r2SCAN with HSE06 band edges run on YMoB4 in Pbam, No. 55, Al dopant on a B site, site 4h at 0.21 0.81 0.5, in the growth that favours it most finished: defect formation energy at the valence band maximum (q = +2) = 3.19 eV, defect formation energy at the valence band maximum (q = +1) = 2.61 eV, defect formation energy at the valence band maximum (q = 0) = 2.28 eV